{"formula": "the gas-phase reaction Al(CH2CHCH2)Cl2 → Al(CH2CHCH)Cl + HCl", "xc": "PBE0-D3(BJ)", "remark": "not checked against measurements", "reaction enthalpy at 298 K [kJ/mol]": 243.0, "reaction entropy at 298 K and 1 bar [J/(mol K)]": 128}
{"formula": "the reaction Si(CH3)(OC(CH3)(CHC(CH3)(O)))* → acac* + SiCH3* on Ru(0001)", "case": "acac: acetylacetonate", "xc": "optB88-vdW//rev-vdW-DF2", "remark": "the same calculation in rev-vdW-DF2 missed its lab check", "activation barrier from the adsorbed reactant [eV]": 0.57}
{"formula": "single gas-phase pair of neutral Mo and Xe atoms", "case": "lowest-energy state found, zero impact parameter, as a function of c.m. collision energy", "xc": "scalar-relativistic LDA", "remark": "not checked against measurements", "distance of closest approach (at 1 eV) [Å]": 2.408, "distance of closest approach (at 3 eV) [Å]": 2.124, "distance of closest approach (at 10 eV) [Å]": 1.832, "distance of closest approach (at 30 eV) [Å]": 1.561, "distance of closest approach (at 100 eV) [Å]": 1.254, "distance of closest approach (at 300 eV) [Å]": 0.976}
{"formula": "the gas-phase dissociation WF4 → WF3 + F", "xc": "CCSD(T)//ωB97X-D3(BJ)", "remark": "not checked against measurements; a ground state's spin is unsure", "bond dissociation energy at 0 K [eV]": 5.45}
{"formula": "CuPd", "sg": "Pm-3m", "case": "shear displacement by [001] across the (110) plane", "xc": "r2SCAN", "slip vector length [Å]": 2.980}
{"formula": "B2 nickel monoaluminide", "sg": "Pm-3m", "case": "ruthenium on the aluminum site (Ru_Al)", "xc": "PBEsol", "remark": "not checked against measurements", "change in formation energy at a hydrostatic volume change of -1.5% [meV]": 22, "change in formation energy at a hydrostatic volume change of +1.5% [meV]": -19, "change in formation energy at -2% biaxial strain in the (001) plane [meV]": -44, "change in formation energy at +2% biaxial strain in the (001) plane [meV]": -70, "change in formation energy at -1% strain under uniaxial stress along [100] [meV]": -2, "change in formation energy at +1% strain under uniaxial stress along [100] [meV]": -8}
{"formula": "an isolated pair of neutral K and Sc atoms", "case": "lowest electronic state found, spin-unrestricted", "xc": "scalar-relativistic r2SCAN", "expectation value of S² (0.5 Å apart)": 1.00, "expectation value of S² (0.6 Å apart)": 2.00, "expectation value of S² (0.7 Å apart)": 2.00, "expectation value of S² (0.8 Å apart)": 6.00, "expectation value of S² (0.9 Å apart)": 6.01, "expectation value of S² (1 Å apart)": 6.01}
{"formula": "ZnInGaO4 (indium gallium zinc oxide)", "sg": "R3m", "case": "zirconium on the indium site (Zr_In), ordered structure, +1 charge state, defect concentration 1×10²⁰ cm⁻³, electron-phonon scattering neglected", "xc": "HSE06 (partly with r2SCAN force constants) + T-matrix and Boltzmann transport", "remark": "the same calculation in r2SCAN missed its lab check on dopants that give free carriers; the defect's scattering is probably a little low; the change in the bonds probably reaches beyond the atoms calculated; the real, disordered material conducts heat much less well", "lattice thermal conductivity at 300 K (perpendicular to c) [W/(m K)]": 26.3, "lattice thermal conductivity at 300 K (along c) [W/(m K)]": 18.1}
{"formula": "hydrogen-terminated 4H-SiC(0001) with a single Si–H bond on every outermost Si atom", "case": "O atom (in H2O, which has no bond to the surface; bonded to 2 H; accepting an H bond from O) of reacted H2O2 (split into OH (with H from the slab, on Si) and H2O (with no bond to the surface)), 1.02 nm⁻² coverage", "xc": "PBEsol ΔSCF on r2SCAN+rVV10 geometries", "remark": "other products may be lower", "core-level O 1s binding energy (from the vacuum level of the adsorbate-free surface, calibrated to one measured line) [eV]": 539.20}
{"formula": "HBr/α-cristobalite SiO2(101), single-silanol density 4.9 nm⁻²", "case": "adsorbed without dissociation, 0.61/nm²", "xc": "r2SCAN+rVV10", "deformation energy of the surface [eV]": 0.21, "deformation energy of the adsorbate [eV]": 0.07, "interaction energy of the deformed adsorbate and surface [eV]": -0.68, "nonlocal dispersion term of the adsorption energy [eV]": -0.09, "zero-point energy change on adsorption [eV]": 0.05, "highest harmonic wavenumber of the adsorbate [cm-1]": 1761}
{"formula": "the Σ33 (714)[11-2] symmetric tilt grain boundary in bcc Mo", "xc": "PBEsol + Landauer transport", "remark": "the same calculation in r2SCAN missed its lab check", "specific resistance [fΩ m²]": 0.778, "mean electron reflection probability [%]": 49.1, "Landauer conductance per area [×10¹⁵ S/m²]": 0.6319}
{"formula": "rock salt GaN with Be on 2.08% of the cation sites and O on 2.08% of the anion sites", "case": "stress-free, one quasi-random Ga47BeN47O cell", "xc": "r2SCAN+rVV10", "mean Bader charge of Ga [e]": 1.77, "mean Bader charge of Be [e]": 1.74, "mean Bader charge of N [e]": -1.77, "mean Bader charge of O [e]": -1.39}
{"formula": "ferroelectric LiTaO3", "sg": "R3c", "case": "interstitial Ru, with the pure elements as reservoirs", "xc": "HSE06", "remark": "a lower state may be missing; an unsure finite-size correction; a hybrid suits this metal reservoir poorly; not checked against measurements", "formation energy with Fermi level at valence band top (charge +5) [eV]": -10.87}
{"formula": "reaction Ti(CH3CH(CH3)O)2(NH2)* → Ti(CH3CH(CH3)O)2* + NH2* on N/Ti-terminated TiN(100)", "xc": "r2SCAN+rVV10//rev-vdW-DF2", "remark": "the same calculation in rev-vdW-DF2 missed its lab check", "activation barrier from the adsorbed reactant [eV]": 1.31}
{"formula": "amorphous hydrogenated silicon carbonitride (a-SiCN:H) containing 39 at.% hydrogen (Si36N22C28H54 model)", "case": "reaction Si-C + HCl → Si-Cl + H-C of one molecule with one Si-C bond, single typical site: bond length 1.87 Å, Si under attack with 1 N and 3 C neighbors, departing C with 2 H and 2 Si neighbors and angles to the bond of 105°, 113° and 117°", "xc": "r2SCAN on r2SCAN+rVV10 geometries", "remark": "barely checked against measurements; the glass is a bond-switching model; probably about 0.2 eV too low, to judge by coupled cluster on molecules; the highest of 2 saddles", "transition-state energy (relative to the free gas and the empty glass) [eV]": 2.08, "activation barrier (from the molecule's lowest state beside the bond) [eV]": 2.23}
{"formula": "aqueous oxidation of the Si-Si bond of SiH2(OH)-SiH2CH3 (a cluster model of carbon-doped silicon) by peracetic acid", "case": "1 M etchant, +3 explicit H2O, multi-step oxidation", "xc": "LC-ωPBE-D3(BJ)/SMD//B3LYP-D4", "remark": "this method missed its lab check", "Gibbs energy of the reactant complex relative to the separated reactants (25 °C) [kJ/mol]": 18.2, "Gibbs energy of the first intermediate relative to the separated reactants (adduct, 25 °C) [kJ/mol]": 72.9, "Gibbs energy of the second intermediate relative to the separated reactants (adduct, 25 °C) [kJ/mol]": 36.3, "Gibbs energy of the third transition state relative to the separated reactants (2 Si-O bonds form, Si-Si breaks and O-O breaks, 25 °C) [kJ/mol]": 95.0, "Gibbs energy of the product complex relative to the separated reactants (25 °C) [kJ/mol]": -524.3}
{"formula": "a-GeSe2", "case": "reaction Se-Se + HF → Se-F + H-Se of one molecule with one Se-Se bond, averaged over 2 representative bonds", "xc": "PBE0-D3(BJ) on r2SCAN+rVV10 geometries", "remark": "the same calculation in r2SCAN+rVV10 missed its lab check on reaction energies; a learned potential made the glass; many such bonds gave no path; at some sites the attacked bond doesn't fully break", "reaction energy (from the free gas and the empty glass, negative if favourable) [eV]": 1.65}
{"formula": "gas-phase reaction between SnCl4 and CH3 yielding SnCl3 and CH3Cl by abstraction", "xc": "CCSD(T)//ωB97X-D3(BJ)", "reaction enthalpy at 298 K [kJ/mol]": 9.4}
{"formula": "the reaction CH3N(C)CH2CNCH3* → CH3N(C)CH2CNCH2* + H* on Co(0001)", "xc": "r2SCAN+rVV10//rev-vdW-DF2", "remark": "the same calculation in rev-vdW-DF2 missed its lab check; its magnetic state may differ from rev-vdW-DF2's", "activation barrier from the adsorbed reactant [eV]": 1.32}
{"formula": "AlN (aluminum nitride)", "case": "vacancy–carbon complex (V_N–C_N), charge +1, spin 1/2, about Cs symmetry, nucleus: C with 4 Al at 1.85 to 1.99 Å, part of the defect, 4.44 Å from the atom with the most spin", "xc": "r2SCAN on HSE06 geometries", "remark": "in a test radical the isotropic part was over 25% off the all-electron value", "isotropic ¹³C hyperfine coupling a [MHz]": 26.5, "axial ¹³C hyperfine coupling b (A∥ = a + 2b) [MHz]": 12.7}
{"formula": "the aqueous cleavage of the Si-O bond of SiH-O at a corner of the cage Si4O6, whose other corners bear H (a cluster model of hydrogen silsesquioxane) by water (helped by H3PO4)", "case": "3 further explicit waters, etchant at 1 mol/L, associative path", "xc": "ωB97M-V/C-PCM//B3LYP-D4", "remark": "this method missed its lab check; a lower path may exist", "Gibbs energy barrier at 25 °C (largest rise from the reactants or any minimum reached first) [kJ/mol]": 63.2, "log10 of the Eyring rate per bond in s⁻¹ (25 °C, 1 mol/L of etchant)": 1.7}
{"formula": "breaking of the Si-N bond by OH⁻(aq) in SiN_x modeled as the cluster Si(NHSiH3)3-NH2", "case": "associative pathway, 3 additional explicit waters, etchant concentration 1 mol/L", "xc": "r2SCAN-D4/SMD//B3LYP-D4", "remark": "this method missed its lab check; the change with temperature is unreliable; ωB97M-V's Si-N barriers are far below those from measured etch rates", "log10 of the Eyring rate per bond in s⁻¹ (80 °C, 1 mol/L of etchant)": 3.7}
{"formula": "amorphous Al2O3 with 7.2 OH/nm²", "case": "reaction OH* + EtOH → OEt* + H2O (EtOH = ethanol), at a gas pressure of 10 Pa, in a 1.11 nm² simulation cell", "xc": "transition-state theory on rev-vdW-DF2//r2SCAN+rVV10", "remark": "this method missed its lab check on sticking probabilities; one patch of a glass that a learned potential made; the slab has a lower form", "Arrhenius activation energy of the reaction from the adsorbed state (250 °C) [eV]": 0.80, "log10 of the rate constant of the reaction from the adsorbed state in s⁻¹ (250 °C)": 5.0, "log10 of the reverse rate constant in s⁻¹ (250 °C)": 10.3, "log10 of the reaction probability per collision (250 °C)": -3.5}
{"formula": "D513 Cu2Al3(11-20) with one adsorbed C atom per cell", "case": "142 Å² surface supercell", "xc": "LAK + Boltzmann transport", "remark": "the same calculation in r2SCAN missed its lab check on pure metals; a wider cell would probably scatter more", "diffuseness 1 - p of electron scattering (share of drift momentum lost, 0 if specular)": 0.674, "added resistivity times thickness per surface of a thick film (averaged over current directions) [μΩ cm nm]": 19.16, "added resistivity times thickness per surface of a thick film (current along [0001]) [μΩ cm nm]": 22.85, "added resistivity times thickness per surface of a thick film (current along [1-100]) [μΩ cm nm]": 15.45, "diffuse-scattering cross-section per defect [Å²]": 49.8, "rise in resistivity times thickness over the clean surface's, scaled to one defect per nm² [μΩ cm nm]": 14.16}
{"formula": "Al(111)/wz-Al0.67Sc0.33N(0001)/Al(111) heterostructure under short-circuit conditions", "case": "single-domain film of 12 cation layers, minority cations ordered in zigzag chains, sharp interfaces, fcc Al electrodes strained to the film lattice", "xc": "RPBE on r2SCAN+rVV10 geometries", "remark": "the same calculation in HSE06 missed its lab check; an electrode reconstructed", "electron barrier (interface that the polarization points away from) [eV]": 0.80, "electron barrier (interface that the polarization points toward) [eV]": 0.98, "hole barrier (interface that the polarization points away from) [eV]": 2.19, "hole barrier (interface that the polarization points toward) [eV]": 2.00}
{"formula": "Rh(CH2CHCH2)3* on Al/Rh-terminated RhAl(110)", "xc": "detailed balance with unit sticking on r2SCAN+rVV10//rev-vdW-DF2", "remark": "the same calculation in rev-vdW-DF2 missed its lab check on binding energies", "log10 of the desorption rate constant in s⁻¹ (200 °C)": 6.7, "log10 of the desorption rate constant in s⁻¹ (300 °C)": 8.5, "log10 of the desorption rate constant in s⁻¹ (400 °C)": 9.8}
{"formula": "Hf0.5Zr0.5O2 (polar orthorhombic Pca2₁) doped with Al on 6.25% of the cation sublattice and charge-balanced by vacancies on 1.56% of O sites", "case": "(001) film, -3% epitaxial strain, one Hf15Zr15Al2O63 SQS supercell", "xc": "r2SCAN", "remark": "not checked against measurements", "mean static permittivity (at fixed strain)": 23.2, "static permittivity normal to the film (at fixed strain)": 28.1, "mean optical permittivity": 4.80, "static permittivity along the long axis a (at fixed strain)": 19.4, "static permittivity along b (at fixed strain)": 22.3, "static permittivity along the polar axis c (at fixed strain)": 28.1}
{"formula": "m-hafnium oxide", "case": "arsenic on the oxygen site (As_O), O sublattice position coordinated by 4 Hf atoms, mean separation 2.20 Å, total spin magnetization 0 μB (charge state +5), 1 μB (charge state +4), metastable state of the +5 defect", "xc": "HISS", "remark": "it has rearranged away from the named sites; one charge is never the lowest (negative U); an unsure charge correction; from an extrapolated curve; such barriers missed their lab check, and real ones can be far lower", "classical capture barrier from the configuration-coordinate curves (electron capture at charge +5) [eV]": 0.36}
{"formula": "the gas-phase reaction Hhfac → hfac + H", "case": "Hhfac: hexafluoroacetylacetone (enol), hfac: hexafluoroacetylacetonate", "xc": "ωB97M(2)//PBE0-D3(BJ)", "remark": "not checked against measurements", "reaction enthalpy at 298 K [kJ/mol]": 416.9}
{"formula": "H interstitial in amorphous In-Ga-Zn-O (In:Ga:Zn = 1:2:1)", "case": "charge state q = -1, hydroxyl with r(O–Ga) = 1.89, 1.99 Å and r(H···O) = 2.12 Å to the next O", "xc": "r2SCAN", "remark": "a learned potential made the glass; this method's wavenumbers just missed their lab check", "harmonic O-H stretch wavenumber [cm-1]": 3479, "O-H bond length [Å]": 0.980, "Bader charge of H [e]": 0.61}
{"formula": "gaseous Zn2Cl4 in the saturated vapor over solid ZnCl2", "case": "framework structure, space group I-42d, 2 formula units per primitive cell", "xc": "rev-vdW-DF2", "remark": "this method missed its lab check on differences between like compounds; melting and decomposition are ignored; this functional's sublimation energies depend on the pseudopotentials", "mole fraction (at the temperature where the vapor pressure is 1 Torr)": 0.0028}
{"formula": "In-Gd co-doped wurtzite AlN with 16.7% In and 16.7% Gd on the cation sites", "case": "zero stress, one Al32In8Gd8N48 special quasirandom structure (SQS), single-domain", "xc": "PBEsol", "remark": "not checked against measurements", "elastic constant C11 [GPa]": 265, "elastic constant C12 [GPa]": 125, "elastic constant C13 [GPa]": 109, "elastic constant C33 [GPa]": 263, "elastic constant C44 [GPa]": 73}